| Compound | Symmetry | Case | Theory | Theoretical lowest direct band-gap energy E_dir [eV] |
|---|---|---|---|---|
| Sr2TiSnO6 | Pmm2 | at 5 GPa | HSE06+D3(BJ)-ATM | 4.269 |
| HfSn3O6 | P4/mmm | at 4 GPa | DFT-PBE | 1.823 |